First-principles data

[HSE] tetragonal CaNb₂Ru₃ [P4/mmm], Mo substitutional on Nb, 1 out of 8: density of states within about 0.4 eV of the Fermi level = 0.475 states/eV per atom
[r²SCAN] tetragonal HfTiIr₂Co₂Zn₂ [P4̄m2], Mg substitutional on Ti, 1 out of 4: density of states within about 0.4 eV of the Fermi level = 0.311 states/eV per atom